Calculated properties

[HSE06] Ga4Al3SbAs6 [#160]: formation energy = -0.47 eV per atom
[LDA] NpFe2Si2 [#139]: density of states within about 0.2 eV of the Fermi level = 2.875 states/eV per atom, largest spin moment on one atom = 0.001 μB
[MACE-MPA-0 (machine-learned potential)] GaAl2P3 [#156], +0.8% uniaxial deformation along [0001] (remark: without LO-TO splitting): highest zone-center phonon frequency = 432 cm⁻¹
[rMS-RPBEl] HfTa2AlC4 [P1] (remark: doubtful: it includes the strain energy of another functional's geometry): energy relative to the C2/m order = -4.840 meV/atom
[PBEsol] LaMnSbO6 [#149], at 3 GPa: lattice constant a = 5.100 Å, lattice constant c = 5.123 Å, density = 5.922 g/cm³, mean distance to the nearest neighbour = 1.961 Å, shortest distance from Mn to its first shell of neighbours = 1.893 Å, longest distance from Mn to its first shell of neighbours = 1.893 Å
[PBEsol] Cd3Zn3SeTe5 [#10], at 4.5 GPa: volume = 22.5 Å³ per atom
[r²SCAN] Co5RuAl6 [#65], constrained to the Rh5RuAl6 lattice: mean distance to the nearest neighbour = 2.552 Å, mean distance from the Co site to its 8 nearest neighbours = 2.575 Å
[HSE06] WMo5N3 [#156], biaxially strained by +3% in the (0001) plane, cell otherwise fixed: density of states within about 0.2 eV of the Fermi level = 0.417 states/eV per atom, energy relative to the unstrained cell = 50.54 meV/atom, mean in-plane stress, positive in tension = 21.33 GPa